1. SrNi2ZnF8 in Cmmm, (100) surface, 10.2 Å film: HSEsol (remark: doubtful: it includes the strain energy of another functional's geometry) surface energy 0.62 J/m2
2. Cs4RbCuSb2 in R-3m: HSE06 calculated band gap 1.25 eV
3. Hf2S2SeTe in Pm: rev-vdW-DF2 formation energy -1.39 eV/atom
4. Cs2GeI4 in I4/mmm: PBEsol formation energy -1.24 eV/atom
5. CuAsO2, neutral Cu vacancy in a sheet, 32-atom cell, from the pure elements: PBEsol formation energy 0.25 eV
6. HfVCo4 in F-43m, neutral vanadium-site vacancy (v_V), relative to the pure elements, supercell of 24 atoms: MS-PBEl (remark: doubtful: it includes the strain energy of another functional's geometry) formation energy 2.47 eV
7. α-cristobalite GeO2 in P41212, substitutional Pd impurity at the Ge site (PdGe), on 1 of 8 sublattice sites: r2SCAN substitution energy 6.89 eV
8. In2Ga4P3As3 in P1, neutral As antisite on the In site (AsIn) (next to 2 As and 2 P), 24-atom supercell: r2SCAN mean outward shift of the defect site's first shell of neighbours -0.011 Å, largest shift of a host atom 0.225 Å
9. TaNb2Ge6 in C222, (001) surface, 13.5 Å film: r2SCAN density of states within about 0.2 eV of the Fermi level 0.620 states/eV per atom
10. HfNb3C2N2 in Cm: PET-MAD-S 1.6 (machine-learned potential) (remark: without LO-TO splitting) highest zone-center phonon frequency 702 cm-1
11. Cs2NH5(010) slab in Cm, film thickness 10.9 Å: LDA (remark: doubtful: it includes the strain energy of another functional's geometry) surface energy 0.21 J/m2
12. MgFe6Ge4 in R-3m, (0001) surface, 19.5 Å film: PBEsol calculated band gap 0.00 eV
13. BaCa3Zn4Sn4 in C2/m: optB88-vdW density of states within about 0.4 eV of the Fermi level 0.244 states/eV per atom
14. KAg2PSe4 in I-42m: LDA calculated smallest direct gap 1.068 eV
15. ZrCoNiSn in F-43m, (110) surface, 4.4 Å film: r2SCAN work function 3.88 eV
16. Y3IrAg2(10-10) slab in P-3m1, film thickness 4.3 Å: r2SCAN work function 3.02 eV